Within GW (G0W0 from r2SCAN), LaAu3Sc4O12 (space group Im-3, No. 204) is found to have a calculated band gap of 3.78 eV.
Within hybrid DFT (HSE06), CuHgPuO5 (space group C2/c) is found to have a calculated band gap of 2.36 eV.
Within DFT (r2SCAN), La6CoRhPt2 (space group R3, No. 146) is found to have a calculated band gap of 0.00 eV.
Bi5S8 (space group F-43m, No. 216) was studied in hybrid DFT (HSE06), where its calculated band gap equals 0.00 eV.
LiV(HPO4)(PO4) (space group P2_1, No. 4) was studied in r2SCAN+U, where its calculated band gap equals 1.14 eV.
C9H10N2 (space group P21) was studied in hybrid DFT (HSE06), where its calculated band gap equals 4.96 eV.
SrCeVO4 (space group I4mm) was studied in hybrid DFT (HSE06), where its calculated band gap equals 1.86 eV.
Within hybrid DFT (HSE06), Mn2O3F (space group Amm2, No. 38) is found to have a calculated band gap of 1.71 eV.
Within hybrid DFT (HSE06), YbUPo4 (space group Imm2, No. 44) is found to have a calculated band gap of 0.00 eV.
Rb4Ga2S5 (space group P-1, No. 2) was studied in hybrid DFT (HSE06), where its calculated band gap equals 3.78 eV.
Within hybrid DFT (HSE06), Hf3Pt3Sb4 (space group I-43d, No. 220) is found to have a calculated band gap of 1.16 eV.
Au2ZnAl2 (space group Pmmn) was studied in DFT (r2SCAN), where its calculated band gap equals 0.00 eV.